First-principles data

formula  space group  method  result
triclinic V2O3F3  P1, #1  r2SCAN+U shifted to the HSE06 gap  refractive index n for 589 nm light polarised nearly perpendicular to (010) 1.72; n at 589 nm along the indicatrix axis 38° from the crystallographic c axis 2.20; 589 nm refractive index along an indicatrix axis inclined at 40° to a 2.46
trigonal Nb3SBr4Cl3  P3m1, #156  r2SCAN+rVV10 shifted to the HSE06 gap  ordinary refractive index at 589 nm 2.30; index of refraction for c-polarized light (589 nm) 2.55
rhombohedral Np3LiRb2O12  R-3m, #166  r2SCAN shifted to the HSE06 gap  ordinary refractive index at 589 nm 2.26; index of refraction for c-polarized light (589 nm) 2.03
triclinic V4MgO10  P-1, #2  r2SCAN+U shifted to the HSE06 gap  refractive index for 589 nm light polarised at an angle of 21° to the b-axis 1.99; n at 589 nm along the indicatrix axis 38° from the crystallographic c axis 2.09; n at 589 nm along the indicatrix axis 53° from the crystallographic c axis 2.23